{"formula": "Cs3KH4", "sg": "Pm-3m", "xc": "PBEsol", "remark": "doubtful: the cell and its end members may not have kept one structure", "energy of mixing from KH and CsH in the Fm-3m structure [meV/atom]": 24.69}